DFT results

GaNi$_6$Mg (space group P4/mmm, no. 123), at the lattice parameters of MgPt$_6$Ga / PBEsol+DMFT / largest long-lived d-shell local moment in the paramagnetic state 0.537 μB / largest instantaneous d-shell magnetic moment 1.038 μB / quasiparticle mass renormalization 2.749
SnZrSe$_2$S$_2$ (space group P$\bar{4}$, no. 81), +2.4% isotropic strain within the (110) plane / r²SCAN / theoretical bandgap energy 1.3 eV